Computed values

Within DFT-r2SCAN, Mg5Rh6Cu (Immm) is found to have an atomic volume of 14.4 A^3/atom.